Calculated properties

Compound, System, Functional, Remark, C-Hf distance at the transition state (a bond that the reaction forms) [Å], Ga-F distance at the transition state (a bond that the reaction forms) [Å], Ga-C distance at the transition state (a bond that the reaction breaks) [Å], F-Hf distance at the transition state (a bond that the reaction breaks) [Å], Lower bound on the transition state's imaginary frequency [cm-1]
amorphous HfF4, "ligand transfer F* + Ga(CH3)3 → CH3* + GaF(CH3)2, which hands CH3 to a top Hf atom (originally bonded to 6 F), 1.39 nm² cell", r²SCAN+rVV10, one site of one small amorphous model, 2.29, 1.97, 2.57, 2.04, 53